Calculated properties

Crystal  Case  Method  Remark  Ionic polarization from formal charges [μC/cm²]
rutile-type TiO₂ with 1 substitutional Bi on the Ti sublattice and 1 interstitial H per 16-formula-unit cell  lowest arrangement found, stress-free, space group P1, the ideal rutile cell's axes a ≤ b  r2SCAN+rVV10  not checked against measurements; the rutile cell can't hold a distortion that may lower it; functionals disagree on how polar it is; the cell is polar, so this may be a frozen ferroelectric's response; undoped rutile TiO2 comes out much too soft; includes local shifts around the defects  6.4
anatase TiO2 with 1 Dy for Ti and 1 Ta for Ti in 16 formula units  lowest arrangement found, stress-free, space group P1, the ideal anatase cell's axes a ≤ b  LDA  not checked against measurements; the cell is polar, so this may be a frozen ferroelectric's response; includes local shifts around the defects  2.6
TiO₂ in the rutile structure with Ti partially replaced by Sc and W (2 and 1, respectively, in 16 formula units)  lowest arrangement found, stress-free, space group Cm, the ideal rutile cell's axes a ≤ b  r2SCAN+rVV10  not checked against measurements; the rutile cell can't hold a distortion that may lower it; functionals disagree on how polar it is; the cell is polar, so this may be a frozen ferroelectric's response; undoped rutile TiO2 comes out much too soft; includes local shifts around the defects  6.6
rutile-type TiO₂ with 1 substitutional Dy on the Ti sublattice and 1 interstitial H per 16-formula-unit cell  lowest arrangement found, stress-free, space group P1, the ideal rutile cell's axes a ≤ b  LDA  not checked against measurements; the rutile cell can't hold a distortion that may lower it; the cell is polar, so this may be a frozen ferroelectric's response; undoped rutile TiO2 comes out much too soft; includes local shifts around the defects  7.2
perovskite SrTiO₃ with 4 Sr replaced by Ca and 4 Ti by Hf in a supercell of 8 formula units  one quasi-random cell, stress-free, space group P1, pseudocubic axes a ≤ b ≤ c  GGA-PBEsol  not checked against measurements; the perovskite cell's tilts and polarity may come from its cation order; the cell is polar, so this may be a frozen ferroelectric's response; omits the quantum motion that keeps real SrTiO3 non-polar; includes local shifts around the defects  8.3
K-doped perovskite CaTiO₃ with 1 V_O (2 K_Ca per 8 f.u.)  lowest arrangement found, stress-free, space group Pm, pseudocubic axes a ≤ b ≤ c  r2SCAN+rVV10  not checked against measurements; the perovskite cell's tilts and polarity may come from its cation order; the cell is polar, so this may be a frozen ferroelectric's response; includes local shifts around the defects  11.2
perovskite BaTiO3 with 1 In for Ti and 1 interstitial H in 8 formula units  lowest arrangement found, stress-free, space group P1, pseudocubic axes a ≤ b ≤ c  r2SCAN+rVV10  not checked against measurements; the cell is polar, so this may be a frozen ferroelectric's response; includes local shifts around the defects  17.7
periodic (111) heterostructure of alternating SrZrO₃ and BaZrO₃ perovskite layers  3 and 1 cation planes in turn, stress-free, space group P21, pseudocubic axes a ≤ b ≤ c  GGA-PBEsol  not checked against measurements; the cell is polar, so this may be a frozen ferroelectric's response  1.4
rutile TiO₂ supercell (16 formula units) with 1 Lu substituting for Ti and 1 F for O  lowest arrangement found, stress-free, space group Cm, the ideal rutile cell's axes a ≤ b  LDA  not checked against measurements; the rutile cell can't hold a distortion that may lower it; the cell is polar, so this may be a frozen ferroelectric's response; undoped rutile TiO2 comes out much too soft; includes local shifts around the defects  2.7
perovskite BaTiO3 with 1 Bi for Ba and 1 Na for Ba in 8 formula units  lowest arrangement found, stress-free, space group Cm, pseudocubic axes a ≤ b ≤ c  GGA-PBEsol  not checked against measurements; functionals give different space groups; the cell is polar, so this may be a frozen ferroelectric's response; includes local shifts around the defects  35.1
Ba-substituted Ruddlesden-Popper Sr₄Ti₃O₁₀ (4 Ba on Sr sites per 2 f.u.)  lowest arrangement found, stress-free, space group Fmm2, the ideal Ruddlesden-Popper cell's axes a ≤ b  r2SCAN+rVV10  not checked against measurements; functionals disagree on whether it's polar; the cell is polar, so this may be a frozen ferroelectric's response; includes local shifts around the defects  8.2
perovskite KTaO3 with 6 Nb for Ta in 8 formula units  one quasi-random cell, stress-free, space group Cm, pseudocubic axes a ≤ b ≤ c  LDA  not checked against measurements; the cell is polar, so this may be a frozen ferroelectric's response; one mode may be slightly unstable; the soft mode is very sensitive to the pseudopotentials; includes local shifts around the defects  15.1
perovskite SrZrO3 with 1 La for Sr and 1 Na for Sr in 8 formula units  lowest arrangement found, stress-free, space group Pm, pseudocubic axes a ≤ b ≤ c  GGA-PBEsol  not checked against measurements; the cell is polar, so this may be a frozen ferroelectric's response; includes local shifts around the defects  6.5
perovskite BaTiO3 with 2 Ca for Ba and 2 Hf for Ti in 8 formula units  one quasi-random cell, stress-free, space group Cm, pseudocubic axes a ≤ b ≤ c  GGA-PBEsol  not checked against measurements; the cell is polar, so this may be a frozen ferroelectric's response; its symmetry isn't settled; includes local shifts around the defects  31.4
perovskite BaTiO₃:Sc,Nb (1 Sc_Ti + 1 Nb_Ti per 8 f.u.)  lowest arrangement found, stress-free, space group Cm, pseudocubic axes a ≤ b ≤ c  GGA-PBEsol  not checked against measurements; the cell is polar, so this may be a frozen ferroelectric's response; includes local shifts around the defects  19.2
a (100) superlattice of rutile TiO2 and SnO2  7 and 1 cation planes in turn, stress-free, space group P2, the ideal rutile cell's axes  GGA-PBEsol  not checked against measurements; the rutile cell can't hold a distortion that may lower it; functionals disagree on whether it's polar; the cell is polar, so this may be a frozen ferroelectric's response; undoped rutile TiO2 comes out much too soft  11.7
rutile TiO2 with 2 La for Ti and 1 O vacancy in 8 formula units  lowest arrangement found, (110) film clamped to the lattice of SnO2, space group P1, the ideal rutile cell's axes a ≤ b  GGA-PBEsol  not checked against measurements; the rutile cell is probably only metastable; the rutile cell is partly reconstructed; functionals disagree on how polar it is; for one orientation of the dopants; the film keeps a shear from its dopants' order; undoped rutile TiO2 comes out much too soft; includes local shifts around the defects  3.6
perovskite BaZrO3 with 1 Ga for Zr and 1 F for O in 8 formula units  lowest arrangement found, stress-free, space group P1, pseudocubic axes a ≤ b ≤ c  GGA-PBEsol  not checked against measurements; functionals disagree on whether it's polar; the cell is polar, so this may be a frozen ferroelectric's response; its symmetry isn't settled; includes local shifts around the defects  1.5
perovskite CaTiO₃ with 1 Ca replaced by Na and 1 Ti by Nb in a supercell of 8 formula units  one quasi-random cell, stress-free, space group P1, pseudocubic axes a ≤ b ≤ c  r2SCAN+rVV10  not checked against measurements; the perovskite cell's tilts and polarity may come from its cation order; the cell is polar, so this may be a frozen ferroelectric's response; includes local shifts around the defects  12.0
rutile TiO₂ with 3 B substituting for Ti and 1 B interstitial per 16 formula units  lowest arrangement found, stress-free, space group P1, the ideal rutile cell's axes a ≤ b  LDA  not checked against measurements; the rutile cell can't hold a distortion that may lower it; the cell is polar, so this may be a frozen ferroelectric's response; undoped rutile TiO2 comes out much too soft; includes local shifts around the defects  39.7
KNbO₃ in its perovskite form  (110) film at 0% biaxial strain, space group R3m, pseudocubic axes a ≤ b  r2SCAN+rVV10  not checked against measurements; the cell is polar, so this may be a frozen ferroelectric's response; one mode may be slightly unstable  25.5